Simulation summary

Within r²SCAN+rVV10, ZrIBr (R-3m) is found to have a net magnetic moment μ of 0.00 Bohr magnetons per atom.
Within r2SCAN, ZrTi3Ni12 (P-3m1) is found to have a net magnetic moment μ of 0.00 Bohr magnetons per atom.
AgHgBr3 (Cc) was studied in r2SCAN, where its net magnetic moment μ equals 0.00 Bohr magnetons per atom.
MgTa3H5 (Cm) was studied in r2SCAN, where its net magnetic moment μ equals 0.00 Bohr magnetons per atom.